amorphous In-Ga-Zn-O (In:Ga:Zn = 3:2:1), In atom (bonded to 5 O; 3.18 Å from the defect) at an O vacancy with two H 2.1 and 4.1 Å away (charge +2; as one H on metal and a hydroxyl; the missing O was bonded to 1 In and 2 Ga; the metals nearest to the vacant site are Ga at 2.4 Å, In at 2.5 Å, Ga at 2.6 Å, In at 3.2 Å and In at 3.3 Å)
functional: r2SCAN
remark: not checked against measurements; a learned potential made the glass; without the cell's charged background, about 0.2 eV higher per unit of positive charge; with the core hole its sign may differ
initial-state In 1s core-level shift (CLS) from the mean In binding energy in the defect-free film: 0.54 eV
initial-state contribution to the In 1s binding energy shift, referenced to the same atom with no defect present: 0.13 eV

amorphous HfO₂ surface with an OH density of 6.7 nm⁻², reaction O-H* + Ta(NtBu)(NEt2)3 → O-Ta(NtBu)(NEt2)2* + HNEt2 (first ligand exchange), 1.19 nm² cell
functional: ωB97M-V//r²SCAN+rVV10
remark: r2SCAN+rVV10 missed its lab check on barriers; a barrierless path may exist; crowded by its periodic images; one patch of a glass that a learned potential made
Ea (relative to the adsorbed state): 0.12 eV
ETS relative to separated reactants: -1.67 eV

baddeleyite (zirconium dioxide), gallium-on-zirconium substitution (Ga_Zr), charge +2, spin 3/2, about C1 symmetry, nucleus: O with 2 Zr at 2.05 to 2.11 Å and 1 O at 2.30 Å, 3.07 Å from the atom with the most spin
functional: HSE06
remark: a lower, rearranged state exists
oxygen-17 hyperfine interaction tensor eigenvalue closest to zero: 17.1 MHz
¹⁷O A-tensor eigenvalue of intermediate magnitude: 17.9 MHz
¹⁷O A-tensor eigenvalue of largest magnitude: -83.0 MHz
core contribution to the ¹⁷O Fermi contact term: 28.9 MHz

Ge(OGeH₃)₂(OH)–OGeH₃ + H₃O⁺(aq) (Ge–O acid hydrolysis, GeO₂ cluster model), 3 further explicit waters, etchant at 1 mol/L, associative path
functional: ωB97M-V/SMD//B3LYP-D4
remark: this method missed its lab check; probably too high, as the hydronium must stay beside the bond
electronic energy change from the separate reactants to the fourth intermediate (adduct): -33.4 kJ/mol
electronic energy change from the separated reactants to transition state 3 (Ge-O bond dissociation): -32.2 kJ/mol
electronic energy of the exit-channel complex relative to the separated-reactant asymptote: -44.5 kJ/mol

S diffusion along the Σ9 (114)[1-10] symmetric tilt grain boundary in fcc Rh
functional: RPBE
remark: the same calculation in r2SCAN missed its lab check
vacancy-mediated migration barrier of substitutional S on Rh sites along [11̄0], as an S–vacancy pair: 0.88 eV
vacancy-mediated migration barrier of substitutional S on Rh sites along [221̄], as an S–vacancy pair: 1.30 eV
barrier to sulfur migration by an interstitial or interstitialcy mechanism along [11̄0]: 0.89 eV
barrier to sulfur migration by an interstitial or interstitialcy mechanism along [221̄]: 2.27 eV

Cr at the Rh(111)/TiN(111) coincidence interface with Ti-terminated TiN, most stable site, one solute atom per 1.00 nm², matched at 16:13 surface cells, rotated by 13.9°, TiN strained by -0.4% and -0.4%
functional: r2SCAN
remark: an idealized interface, with no sites tried inside the TiN
d_min(Cr-Rh) at the Cr solute: 2.64 Å
Bader charge of the Cr solute: 1.01 e
Hirshfeld spin moment of the Cr solute: 2.64 μ_B
Cr solute Voronoi volume: 13.7 Å³

germanium (Ge) (space group #227), ordered alloy with Al substituting for 1 of 16 Ge atoms, neutral Ge15Al cell of symmetry F-43m, in tension along [111], other stresses relaxed
functional: PBEsol
remark: not checked against measurements; earlier instabilities weren't tested
theoretical tensile strength, taken at the first true-stress peak: 13.7 GPa
engineering tensile strain at peak stress: 17.5 %
relative change in ideal tensile strength (ITS) compared with the undoped material: 1.0 %

WSe₂ monolayer supported on a polar α-In₂Se₃-like Ga₂Se₃ monolayer, 2×2 on √3×√3 cells, rotated by 30°, the polar layer strained to fit, as the polar layer's dipole switches from away from WSe2 to toward it
functional: HSE06-D3(BJ) on r²SCAN+rVV10 geometries
remark: not checked against measurements
change in the electrostatic potential jump across the slab (upper minus lower vacuum): 2.502 V

gas-phase protolysis Mo(CH2CHCH2)Cp(CO)2 + (CH3)3CNH2 → Mo((CH3)3CNH)Cp(CO)2 + CH3CHCH2
functional: PBE0-D3(BJ)//ωB97X-D3(BJ)
remark: the same calculation in ωB97M-V missed its lab check on activation energies
H(TS) − H(separated reactants) at 298 K on the singlet (S = 0) surface: 115.3 kJ/mol

gaseous NbF5(NCMe), name: (acetonitrile)pentafluoroniobium
functional: G0W0@ωB97X-D3(BJ)//ωB97X-D3(BJ)
remark: not checked against measurements
EB of occupied level 1 (numbered from the HOMO, degenerate levels grouped): 13.7 eV
EB of occupied level 2 (numbered from the HOMO, degenerate levels grouped): 14.0 eV
EB of occupied level 3 (numbered from the HOMO, degenerate levels grouped): 14.3 eV
EB of occupied level 4 (numbered from the HOMO, degenerate levels grouped): 14.6 eV
EB of occupied level 5 (numbered from the HOMO, degenerate levels grouped): 15.0 eV
EB of occupied level 6 (numbered from the HOMO, degenerate levels grouped): 15.7 eV

substitutional Se on the site of a threefold N with two Al and one Ga neighbours, near the Si₃N₄/polar Al₀.₂₅Ga₀.₇₅N interface, 1.0 Å into the Al0.25Ga0.75N from interface 2, the N face, (000-1), of Al0.25Ga0.75N against Si3N4
functional: TASK
remark: one site in one model; the carrier is trapped on other atoms nearby; its depth differs with its charge; the same calculation in HSE06 missed its lab check
defect transition level (+2/+1) above EV of Al₀.₂₅Ga₀.₇₅N: 0.24 eV

Mo(110), with half a layer of O in threefold hollows (2×1), C atom (in C4H9O; bonded to O and 3 C) of reacted Hf(OtBu)4 (split into C12H27HfO3 (on O) and C4H9O (on Mo)), coverage 0.55 per nm²
functional: r²SCAN+rVV10
remark: other products may be lower
internuclear distance of the carbon-oxygen bond: 1.48 Å
smallest bond length d(C–C): 1.51 Å
max. C-C bond distance: 1.52 Å
vertical offset Δz from the highest non-H atom of the pre-adsorption surface: 2.0 Å

alpha-gallium(III) nitride, vacancy–manganese defect pair (V_Ga–Mn_Ga), charge 0, spin 5/2, about Cs symmetry, nucleus: Ga with 4 N at 1.95 Å, 3.19 Å from the atom with the most spin, mean of 2 alike
functional: HSE06
remark: may be spin-contaminated; the isotropic part lacks core polarization
⁶⁹Ga principal hyperfine coupling constant (smallest in magnitude): 7.88 MHz
gallium-69 hyperfine parameter along the principal axis of second-strongest coupling: 8.45 MHz
⁶⁹Ga A-tensor eigenvalue of largest magnitude: 10.0 MHz

ordered Hf₀.₅Zr₀.₅O₂ (space group #4), interstitial iron (Feᵢ), an ordered alloy, in the growth that favours it most, with chemical potentials relative to the elements of 0 eV for Fe
functional: r²SCAN with HSE06 band edges
remark: a lower state may be missing; the defect may not keep this charge in a larger cell; an unsure finite-size correction; not checked against measurements
defect formation energy at the valence band maximum (q = +6): -6.02 eV

amorphous In-Ga-Zn-O (In:Ga:Zn = 1:3:2), O atom (bonded to 1 In and 2 Ga; 2.90 Å from the defect) at an O vacancy (charge 0; the missing O was bonded to 1 In and 2 Zn; nearest metals Zn at 1.8 Å, In at 1.8 Å, Zn at 1.8 Å, In at 3.4 Å and In at 3.4 Å)
functional: r2SCAN
remark: such values missed their lab check; a learned potential made the glass
¹⁷O quadrupolar coupling constant C_Q: 3.73 MHz
asymmetry ηQ of the quadrupole coupling tensor: 0.78

amorphous indium gallium oxide with an atomic In:Ga ratio of 2:1, O atom (bonded to 3 In and 1 Ga; 2.61 Å from the defect) at interstitial H (charge -1; as a hydroxyl; nearest metals Ga at 2.5 Å, In at 2.5 Å, In at 2.9 Å, In at 2.9 Å and Ga at 2.9 Å)
functional: HSE06 on r²SCAN geometries
remark: such values missed their lab check; a learned potential made the glass; metals trap two of the electrons, and in HSE06 such forms are almost never as stable as charge +1; includes a lasting rearrangement of the glass
¹⁷O quadrupolar coupling constant C_Q: -2.21 MHz

amorphous In-Ga-Zn-O (In:Ga:Zn = 5:1:6), random O atom, defect-free
functional: LAK with a full core hole on r²SCAN geometries
remark: such values missed their lab check; a learned potential made the glass
O K-edge XAS centroid (528–548 eV, 1 eV broadening, calibrated to the measured ZnO peak, averaged over 56 sites): 538.37 eV
lowest O K-edge XAS centroid among 56 sites (528–548 eV window, 1 eV broadening, aligned to the experimental peak of ZnO): 537.90 eV
O K-edge XANES centroid energy (max. of 56 sites, range 528–548 eV, broadening 1 eV, calibrated to the expt. ZnO peak): 538.79 eV
1σ(E_centroid) for O K-edge XAS over 56 sites: 0.22 eV
center of gravity of the O K-edge absorption between 528 and 548 eV, averaged over the 3 sites with 2 In and 1 Zn nearest neighbors (1 eV broadening, calibrated against the experimental ZnO peak): 538.37 eV
center of gravity of the O K-edge absorption between 528 and 548 eV, averaged over the 11 sites with 2 In and 2 Zn nearest neighbors (1 eV broadening, calibrated against the experimental ZnO peak): 538.28 eV

zb-ZnS(110), bare, etch step *SH + *SH → *S + H2S(g) (H2S forming from SH and a neighbouring SH; once the site has reacted with 2 HCl), 1.22 nm² cell
functional: ωB97M-V//r²SCAN+rVV10
remark: not checked against measurements; a higher saddle may lie on the way; a spin crossing wasn't calculated; the initial surface may have a lower form; the path doesn't form the gaseous product; the saddle covers only a later part of the step
activation barrier: 1.73 eV

neutral complex [Hg(C₅H₇O₂)(OH)] in water, linear, singlet, ligand bound by 1 C; ligand, in any protonation state: acetylacetonate
functional: B3LYP-D4/C-PCM with no outer waters
distance between mercury and the coordinating carbon of the ligand: 2.125 Å
bond length R(Hg–OH): 2.031 Å

Si–O bond cleavage in water of the SiON model cluster Si(NH₂)(OH)₂–OSiH₃ by OH⁻ accompanied by N(CH₃)₄⁺, 3 further explicit waters, etchant at 1 mol/L, its parts already together, associative path
functional: LC-ωPBE-D3(BJ)/SMD//B3LYP-D4
remark: this method missed its lab check
Gibbs free energy of the reactant complex relative to the separated reactants at 25 °C: -12.1 kJ/mol
G(TS1) − G(separated reactants) for Si–O formation at 25 °C: 42.1 kJ/mol
free energy of intermediate 1 (adduct) at 25 °C with respect to the separated reactants: 7.2 kJ/mol
relative Gibbs energy of TS2 (hydrogen transfer, 25 °C, separated reactants as zero): 19.5 kJ/mol
ΔG(separated reactants → adduct Int2) at 25 °C: -1.2 kJ/mol
G(INT3, adduct) − G(separated reactants) at 25 °C: -11.6 kJ/mol

cubic tungsten mononitride (WN) (space group #221), indium-on-nitrogen substitution (In_N)
functional: r2SCAN
remark: not checked against measurements
defect formation energy of dissolved In, chemical potentials set by bulk In and N₂: 5.57 eV

Zn2SnO4 (P4122) with Ge on 3.12% of the Zn sites (7.7×10²⁰ cm⁻³), periodic array of neutral dopants, site beside 6 O, at the undoped r2SCAN lattice, site symmetry 2, no spin-orbit coupling
functional: r2SCAN
remark: the same calculation in HSE06 missed its lab check; another form is close in energy, and other methods may prefer it
optical effective mass for E ∥ c (pure host, rigid bands, equal electron count): 0.465 mₑ
Drude effective mass transverse to the c axis of the dopant-free host with the same number of electrons in rigid bands: 0.474 mₑ

amorphous indium gallium oxide with an atomic In:Ga ratio of 1:1, O atom (bonded to 1 In and 2 Ga; 3.82 Å from the defect) at an O vacancy (charge 0; the missing O was bonded to 1 In and 2 Ga; nearest metals Ga at 1.5 Å, Ga at 1.7 Å, In at 2.3 Å, In at 3.5 Å and In at 3.6 Å)
functional: r2SCAN
remark: such values missed their lab check; a learned potential made the glass
¹⁷O quadrupolar coupling constant C_Q: 4.28 MHz
asymmetry ηQ of the quadrupole coupling tensor: 0.28

Si₄₄O₆₆ model of amorphous SiOₓ with x = 1.5, reaction Si-O + HCl → Si-Cl + H-O of one molecule with one Si-O bond, at one 1.63 Å bond picked as typical, with the attacked Si bonded to 3 O and 1 Si, and the leaving O to 2 Si at an angle of 146° to the bond, at the transition state
functional: r²SCAN+rVV10
remark: the glass is a bond-switching model; the attacked bond doesn't fully break
Bader atomic charge Q of the attacked silicon centre: 2.62 e
Bader charge q(O) of the leaving atom: -1.52 e
Bader charge q of the Cl from the incoming molecule: -0.75 e
q_Bader(transferred H): 0.67 e

amorphous gallium zinc oxide with an atomic Ga:Zn ratio of 2:1, Ga atom (bonded to 4 O; 2.86 Å from the defect) at interstitial H (charge -1; as a hydroxyl; nearest metals Ga at 2.4 Å, Zn at 2.5 Å, Ga at 2.7 Å, Zn at 2.8 Å and Ga at 2.9 Å)
functional: r2SCAN
remark: not checked against measurements; a learned potential made the glass; metals trap two of the electrons; includes a lasting rearrangement of the glass; without the cell's charged background, about 0.2 eV higher per unit of positive charge; with the core hole its sign may differ
initial-state Ga 1s core-level shift (CLS) from the mean Ga binding energy in the defect-free film: 0.23 eV
initial-state contribution to the Ga 1s binding energy shift, referenced to the same atom with no defect present: 0.14 eV

initially bare α-quartz SiO2(0001), closed by siloxane bridges, after replacing 1.4 O per nm² by 2 F each, removal of one surface atom as SiF4(g), 1.44 nm² cell
functional: HSE06//r²SCAN+rVV10
remark: not checked against measurements; an upper bound
lowest removal energy found among the sites, with any ligands supplied by the surface: 5.90 eV

bixbyite In2O3 (space group Ia-3), Ti on In's site next to interstitial O, charge +2, spin 1/2, on the In site with 6 O at a mean 2.19 Å, about C1 symmetry, nucleus: O with 1 O at 1.31 Å, 1 Ti at 2.13 Å and 1 In at 2.27 Å, part of the defect and with the most spin
functional: PBEsol on HSE06 geometries
remark: the sign means little, as η is near 1
quadrupolar coupling constant χ of oxygen-17: -12.9 MHz

N-on-O substitutional defect near the amorphous HfO₂/amorphous SiO₂ heterointerface, 0.7 Å into the amorphous HfO2 from interface 1, at a site bonded to 1 Hf + 1 Si
functional: HISS
remark: one site in one model; the same calculation in HSE06 missed its lab check
defect level (+1/-1) above EV of a-HfO₂: 2.15 eV

clean AlN(101̄0), W atom (bonded to 6 C) of intact adsorbed W(CO)6, coverage 1.08 per nm²
functional: r²SCAN ΔSCF on r²SCAN+rVV10 geometries
remark: its lab check passed, but had no case like this; its calibration, in a metal, may not carry over; at best metastable, as a reacted form is lower; a bond of the surface opens; less sure for a transition metal in a compound
BE(W 4f7/2) relative to E_vac of the surface prior to adsorption (single-line experimental calibration): 35.56 eV

gas-phase oxidative addition WCp2 + H2O → WHCp2(OH)
functional: transition-state theory with Eckart tunneling on PBE0-D3(BJ)//ωB97X-D3(BJ)
remark: the same calculation in ωB97M-V missed its lab check on rates; needs a change of spin, so may be far slower; another path, which needs no crossing of spins, may set the rate; may be far slower at low pressure; strong spin-orbit coupling is left out
base-10 logarithm of the bimolecular rate constant in cm³ molecule⁻¹ s⁻¹ for the singlet path at 100 °C in the high-pressure limit: -16.9
base-10 logarithm of the bimolecular rate constant in cm³ molecule⁻¹ s⁻¹ for the singlet path at 200 °C in the high-pressure limit: -16.3
base-10 logarithm of the bimolecular rate constant in cm³ molecule⁻¹ s⁻¹ for the singlet path at 300 °C in the high-pressure limit: -15.8
base-10 logarithm of the bimolecular rate constant in cm³ molecule⁻¹ s⁻¹ for the singlet path at 400 °C in the high-pressure limit: -15.4

amorphous In-Ga-Zn oxide (In:Ga:Zn = 1:2:1), 18 In atoms, defect-free, quenched sample 7
functional: r2SCAN
remark: not checked against measurements; a learned potential made the glass
standard deviation of per-atom In 1s binding-energy shifts in the initial-state approximation: 0.36 eV
most negative In 1s core-level binding-energy shift from the average (initial-state approximation): -0.48 eV
largest upward shift of the In 1s core-level binding energy from its site-averaged value (initial-state model): 0.70 eV

gas-phase formation of TaH(CH₃)₂Cl₂ and GeH₃CH₃ from Ta(CH₃)₃Cl₂ and GeH₄ via ligand exchange
functional: transition-state theory with Eckart tunneling on ωB97M-V//ωB97X-D3(BJ)
remark: not checked against measurements
log10 of the bimolecular rate constant in cm³/(molecule·s) at 100 °C (high-pressure limit): -35.7
log10 of the bimolecular rate constant in cm³/(molecule·s) at 200 °C (high-pressure limit): -31.2
log10 of the bimolecular rate constant in cm³/(molecule·s) at 300 °C (high-pressure limit): -28.2
log10 of the bimolecular rate constant in cm³/(molecule·s) at 400 °C (high-pressure limit): -26.1